DFT results

| formula | symmetry | system | method | work function Φ [eV] |
|---|---|---|---|---|
| YPt5Al2 | I4/mmm | (100) surface, 6.1 Å film | r2SCAN | 4.39 |